Simulation summary

With harmonic transition-state theory on optB88-vdW//rev-vdW-DF2, we obtain for the reaction hfac* → CHC(CF3)O* + CF3CO* on Ru(0001) (hfac: hexafluoroacetylacetonate) (remark: the same calculation in rev-vdW-DF2 missed its lab check on barriers) a log10 of the forward rate constant in s⁻¹ at 200 °C of 6.3, a log10 of the forward rate constant in s⁻¹ at 300 °C of 7.6, a log10 of the forward rate constant in s⁻¹ at 400 °C of 8.6 and a log10 of the backward rate constant in site⁻¹ s⁻¹ at 300 °C and unit coverages of 6.5.